{"formula": "YRhInGa4", "sg": "P4/mmm", "xc": "SevenNet-0 (machine-learned potential)", "volume [Å³/atom]": 19}
{"formula": "Ag4S3Se3Zr2", "sg": "Cm, monoclinic", "xc": "r²SCAN", "volume [Å³/atom]": 23}
{"formula": "AuCsMgTe2", "sg": "Cmme, orthorhombic", "case": "under biaxial strain of -3% in the (010) plane", "xc": "HSE06", "longest distance from Te to its first shell of neighbours [Å]": 2.821, "strain normal to the (010) plane [%]": 2.452}
{"formula": "BaCuIn", "sg": "P-6m2, hexagonal", "xc": "r2SCAN+rVV10", "density of states within about 0.2 eV of the Fermi level [states/eV per atom]": 0.674, "mean Fermi velocity [10⁵ m/s]": 5.383}
{"formula": "MgRhZr", "sg": "P4/nmm, tetragonal", "xc": "vdW-DF3-opt1", "density of states within about 0.4 eV of the Fermi level [states/eV per atom]": 0.602}
{"formula": "AlBaLi2S4", "sg": "I222, orthorhombic", "case": "in the unit cell of BaAg2AlS4", "xc": "r²SCAN", "remark": "doubtful", "phonon-limited resistivity at 300 K [μΩ cm]": 341}
{"formula": "CuNiSb2Sr2", "sg": "P-6m2, hexagonal", "case": "under biaxial strain of -2.4% in the (0001) plane", "xc": "r²SCAN", "lowest optical phonon at the zone centre (negative if imaginary) [cm⁻¹]": 63.48}
{"formula": "Br6Cd2Sr", "sg": "P-62m, hexagonal", "xc": "PET-MAD-S 1.6 (machine-learned potential)", "remark": "without LO-TO splitting", "highest zone-center phonon frequency [cm-1]": 163}
{"formula": "β-GaS", "sg": "P63/mmc", "case": "started as P63/mmc", "xc": "r2SCAN+D3(BJ)", "density [g/cm³]": 3.939, "mean distance to the nearest neighbour [Å]": 2.326, "lattice constant a [Å]": 3.577, "lattice constant c [Å]": 15.49, "shortest distance from Ga to another atom [Å]": 2.326, "lab value": "density 3.86 g/cm³ (hexagonal (lamellar)), a = 3.586 Å (GaS type)"}
{"formula": "In4SnO8", "sg": "C2/m", "xc": "GGA-PBEsol", "mean electron effective mass [m_e]": 0.21}
{"formula": "Na2CuSiS2Se2", "sg": "Fmm2", "xc": "HSE06", "calculated band gap [eV]": 0.0}
{"formula": "Cd3HgSTe3", "sg": "Pm, monoclinic", "case": "3 GPa", "xc": "r²SCAN", "volume [Å³/atom]": 31}